DFT results

| compound | space group | case | theory | remark | result |
|---|---|---|---|---|---|
| amorphous InGaO_x (In/Ga = 1/1) | - | O atom (bonded to 1 In and 2 Ga; 3.69 Å from the defect) at interstitial H (charge -1; as a hydroxyl; nearest metals Ga at 2.6 Å, In at 2.7 Å, In at 2.9 Å, In at 2.9 Å and Ga at 2.9 Å) | r²SCAN | not checked against measurements; a learned potential made the glass; metals trap two of the electrons, and in HSE06 such forms are almost never as stable as charge +1; without the cell's charged background, about 0.2 eV higher per unit of positive charge; with the core hole its sign may differ | initial-state O 1s core-level binding energy shift relative to the O average in the defect-free film 0.14 eV; initial-state O 1s core-level shift (CLS) from the same atom's binding energy in the pristine structure 0.02 eV |
| V_SiH_2 near the interface of amorphous SiO2 on amorphous InGaZnO4 | - | d_int = 1.8 Å (in a-SiO2, from interface #1) | TASK | one site in one model; includes a wider rearrangement of the stack; the same calculation in HSE06 missed its lab check | thermodynamic transition level ε(+2/0) relative to the valence band maximum of amorphous InGaZnO4 1.06 eV |
| zircon-type O4SiZr | - | La-H pair (La(Zr)–H(i)), charge +1, spin 1/2, about C1 symmetry, nucleus: H with 1 O at 0.99 Å, part of the defect, 5.44 Å from the atom with the most spin | HSE | this charge is never the stable one | smallest-magnitude principal value of the ¹H hyperfine tensor -0.34 MHz; ¹H principal hyperfine coupling constant (intermediate in magnitude) -0.63 MHz; ¹H HFC Azz (principal value of largest magnitude) 0.88 MHz |
| orthorhombic Pbcn (No. 60) HfO2 with Ca on 3.12% of the cation sublattice, compensating vacancies on 1.56% of the O sublattice and uncompensated vacancies on another 3.12% of the O sublattice | - | zero external stress, random alloy modelled by one Hf31CaO61 SQS | r2SCAN+rVV10 | not checked against measurements | smallest pseudocubic lattice constant 4.926 Å; intermediate-length cell edge in the pseudocubic setting 5.190 Å; largest of the three pseudocubic cell lengths 5.659 Å |
| Si(100)-(2×1), with one F on each dimer atom | - | C atom (in CO2; bonded to 2 O, and to Si of the surface) of reacted CO2 (inserted into a surface Si-Si bond), coverage 0.85 per nm² | HSE06 ΔSCF on r2SCAN+rVV10 geometries | not checked against measurements; other products may be lower; less sure, as electrons probably drifted into a level that the hole pulls down | carbon 1s core-electron binding energy shift (ΔCEBE) from C bonded to 2 O in gaseous CO2 -3.94 eV |
| cubic BN (F-43m) with Ge on 6.25% of the B sites (5.3×10²¹ cm⁻³) | - | periodic array of neutral dopants, at the undoped r2SCAN lattice, no spin-orbit coupling | r²SCAN | not checked against measurements | doped-to-undoped band velocity ratio at the Fermi surface, corrected for supercell band folding 1; unfolded spectral weight at the Fermi wave vector kF 94 %; Ge-derived fraction of the band at the Fermi level EF 14 %; replaced-atom character of the undoped band at the Fermi surface 4.1 % |
| bare C54-TiSi2(001) | - | surface Ti atom (bonded to 6 Si, and to O, Cl and Mo of the adsorbate; 0.1 Å above the adsorbate-free surface's top heavy atom) beside reacted MoOCl4 (split into Cl2Mo (on Si and Ti), O (on Si and Ti) and 2 × Cl (on Ti)), coverage 0.64 per nm² | r2SCAN on r2SCAN+rVV10 geometries | the thin slab distorts; the surface is metastable, as it has a lower form; other products may be lower | ground-state QTAIM charge of Ti 1.44 e; q_Bader(Ti) with the core hole (hole charge included) 1.04 e |
| amorphous indium gallium zinc oxide with an atomic ratio of In:Ga:Zn = 3:2:1 | - | Zn atom (bonded to 4 O at 1.88 to 2.12 Å), pristine, quenched model 6 | r2SCAN with semicore states | such values missed their lab check; a learned potential made the glass | ⁶⁷Zn quadrupole coupling C_Q (eQV_zz/h) 30.6 MHz |
| crystalline MnCl2 | R-3m | etch reaction MnCl2(s) + SMe2(g) → MnCl2(SMe2)(g) | r2SCAN+rVV10 | - | overall reaction energy per removed atom 1.33 eV |
| zinc blende GaN with Sr on 16.7% of the cation sites and Sn on 16.7% of the cation sites | - | stress-free, one quasi-random Ga32Sr8Sn8N48 cell | LDA | the same calculation in HSE06 missed its lab check | computed band gap (counting any defect levels) 0.32 eV |
| Al2Pt | Fm-3m | Os diffusion via vacancies, occupying the Al lattice site, associated with a missing Al atom | RPBE on r2SCAN geometries | not checked against measurements; activation energies built on it missed their lab check | migration barrier in all three dimensions 2.41 eV; highest saddle-point energy for solute jumps, relative to the most stable solute–vacancy pair 2.41 eV |
| amorphous indium gallium zinc oxide with an atomic ratio of In:Ga:Zn = 1:3:2 | - | O atom (neighbours Ga at 1.83 Å (which has 4 O), Ga at 1.88 Å (3 O), Zn at 2.00 Å (4 O); 3.03 Å from the defect) at an O vacancy holding one H (charge 0; as H on metal; the missing O was bonded to 1 In and 2 Ga; nearest metals Ga at 1.7 Å, In at 2.2 Å, Ga at 2.8 Å, Ga at 2.8 Å and Ga at 3.3 Å) | r²SCAN | not checked against measurements; a learned potential made the glass; this form is never the stable one in HSE06 | Fermi contact coupling A_iso of ¹⁷O -71.1 MHz; oxygen-17 principal hyperfine parameter A of smallest magnitude -59.3 MHz; principal ¹⁷O hyperfine coupling constant of intermediate magnitude -59.4 MHz; principal ¹⁷O hyperfine coupling constant of largest magnitude -94.7 MHz |
| fluorinated w-ZnO(10-10), 11.9 F nm⁻² | - | O atom (bonded to Mo, and to Zn of the surface; one of 2 alike) of intact adsorbed MoO2Cl2, adsorbate coverage of 0.75 per nm² | r2SCAN ΔSCF on r2SCAN+rVV10 geometries | not checked against measurements; the surface is metastable, as it has a lower form; partly dissociated, with a bond stretched by over 18%; at best metastable, as a reacted form is lower; a bond of the surface opens | O 1s binding energy minus that of O bonded to Mo in gaseous MoO2Cl2 -0.84 eV; O 1s CLS in the initial-state approximation, relative to O bonded to Mo in isolated MoO2Cl2 molecules 0.69 eV; final-state term of ΔBE(O 1s) vs. gas-phase MoO2Cl2 (reference O bonded to Mo) -1.53 eV |
| an O vacancy holding one H in amorphous InGaZnO4 (cooled at 270 K/ps) | - | mean over sites | DD-PBE0 | a learned potential made the glass; not checked against measurements; some of its traps are shallow in r2SCAN, and may ionise in a larger cell; leaves out sites that trap nothing; at some sites another trap is over 1 eV lower | trap depth Ec − Et (-1/+1) -0.17 eV |
| elementary step AlCl* → Al* + Cl* on the Al-terminated (10-11) surface of Ni2Al3 | - | - | harmonic transition-state theory on optB88-vdW//rev-vdW-DF2 | the same calculation in rev-vdW-DF2 missed its lab check on barriers; the saddle has no imaginary mode on a rigid slab | log10 of the forward rate coefficient in s⁻¹ at 200 °C 8.3; log10 of the forward rate coefficient in s⁻¹ at 300 °C 9.0; log10 of the forward rate coefficient in s⁻¹ at 400 °C 9.5; log10 of the reverse rate constant in s⁻¹ at 300 °C, per site at unit coverages 6.6; common logarithm of the reaction probability per molecule striking the surface from the gas at 300 °C 0.0 |
| wurtzite AlN with silicon substituted on 6.25% of cation sites and a compensating cation-vacancy concentration of 2.08% of cation sites | - | (0001) layer, +1% biaxial strain, one quasi-random Al44Si3N48 structure, lowest polarization-inversion path found with no constraint on the path, 48 formula units | r²SCAN | not checked against measurements | switching barrier Eb 64.4 meV per formula unit |
| wurtzite AlN | P63mc | Ca on Al's site next to interstitial H, charge +1, C1 symmetry, local vibrational mode: the 3rd highest of 3, a bend or wag of H across its bond to N | r²SCAN | - | proportion of the vibrational mode's kinetic energy localised on the hydrogen of the defect 0.85; normalized kinetic energy distribution (KED) weight in the mode for a neighboring N atom 1.02 Å away from the defect's H 0.03; angle between the c axis and the displacement of the defect H atom 90 ° |
| surface reaction CH3(a) → CH2(a) + H(a) on Ru(10-15) with CH3 preadsorbed at 7.4 nm⁻² | - | supercell area of 1.35 nm² | r2SCAN+rVV10//rev-vdW-DF2 | not checked against measurements | ΔE_rxn (species adsorbed separately) -0.27 eV |
| bare β-Ga2O3(010) | - | ordered monolayer of the amine C10H6F17N (R-NH2 → RNH2*, R = 1H,1H,2H,2H-perfluorodecyl) | rev-vdW-DF2 | not checked against measurements; the uncoated surface has a lower, rebuilt form; a small difference, which magnifies errors | differential reaction energy per molecule from 1.46 to 2.91 molecules/nm² (negative = favorable) -2.1 eV |
| α-cristobalite SiO2(101) with 4.9 single silanols per nm², then modified (added HCl: 2.5 per nm²) | - | recoil ejection of H3O from the surface, kick along the outward normal to the group H3O as a whole, which has no covalent bonds to the surface and whose O lies 0.99 Å below the highest atom, 1.63 nm² cell at 0 K, one trajectory after a recoil of 1.678 eV, the departing fragment being the kicked atoms with any ligands that hung on them, less any that have broken away | r2SCAN molecular dynamics | may be off, as the trajectory didn't conserve energy well | elevation gain of the departing fragment at 119.89 fs 3.52 Å; elevation gain of the departing fragment at 146.65 fs 4.02 Å; elevation gain of the departing fragment at 179.56 fs 4.51 Å; elevation gain of the departing fragment at 223.36 fs 5.00 Å |
| Mo(110) (clean) | - | band of the skeletal bend at CH bonded to two C and two Mo (mixed with the skeletal bend at C bonded to two C, Mo and N; the higher in wavenumber of 2 such; one mode per cell) at the reacting site after the step aniline → NHPh* + H* (aniline dissociates at a bond to H), 1.1 nm² surface cell | rev-vdW-DF2 | not checked against measurements; the product may have lower forms | integrated IR absorption intensity per cell, polarised along the surface normal 0.8 km/mol |
| Nb5B6 | Cmmm | (001) top surface, current in that plane and perpendicular to [100], single crystal with fully diffuse surfaces, with the a axis shorter than b | r2SCAN + a Boltzmann size-effect model | not checked against measurements; its bulk resistivity comes from a calculation that missed its lab check | electrical resistivity as a 5 nm thin film at 295 K 23.4 μΩ cm; electrical resistivity as a 10 nm thin film at 295 K 17.8 μΩ cm; electrical resistivity as a 20 nm thin film at 295 K 14.9 μΩ cm |
| a-Al2O3-coated a-SiO2 | - | Si atom (bonded to 1 H at 1.48 Å and 3 O at 1.58 to 1.66 Å; bonded to the added H; 0.2 Å into the amorphous Al2O3 from the interface) at an O vacancy with added 2 H (charge 0; 0.8 Å into the amorphous Al2O3 from the interface) in a stack | HSE06 ΔSCF | atoms' shifts narrowly missed their lab check; one small model of the interface; the frozen core made Si's shifts 12% too large in test molecules; includes this model's interface dipole | EB − ⟨EB⟩ for Si 2p (average taken inside the amorphous SiO2 without the defect) -0.60 eV |
| HfO4Zr | Pc | Sc-H pair (Sc(Hf)–H(i)), polar orthorhombic phase, Hf and Zr in alternate (001) planes, charge +1, spin 1/2, about C1 symmetry, nucleus: O with 1 Sc at 2.15 Å, 1 Hf at 2.26 Å and 1 Zr at 2.28 Å, with the most spin | r2SCAN on HSE06 geometries | in a test radical the isotropic part was over 25% off the all-electron value | ¹⁷O Fermi contact term -86.4 MHz; ¹⁷O anisotropic hfi parameter (A∥ − a)/2 -108 MHz |